DFT results

DFT (r2SCAN) run on SrCuF₆ in R-3m finished: formation energy = -2.43 eV atom⁻¹
DFT (r2SCAN) run on TaNbMoCr in F-43m finished: formation energy = 0.01 eV atom⁻¹
r²SCAN+U run on NaCdNpBr₆ in P-31c finished: formation energy = -1.59 eV atom⁻¹
DFT (r2SCAN) run on SrAg2Ga2 in P4/nmm finished: formation energy = -0.31 eV atom⁻¹
r²SCAN+rVV10 run on YAg3Cl6 in R-3 finished: formation energy = -1.46 eV atom⁻¹
DFT (r2SCAN) run on Pd8Al2Te in C2/m finished: formation energy = -0.55 eV atom⁻¹
DFT (r2SCAN) run on Y₃Ni₄Cu₂ in C2/m finished: formation energy = -0.32 eV atom⁻¹
DFT (r2SCAN) run on Hf₃Mo₂Zn in Cmmm finished: formation energy = -0.10 eV atom⁻¹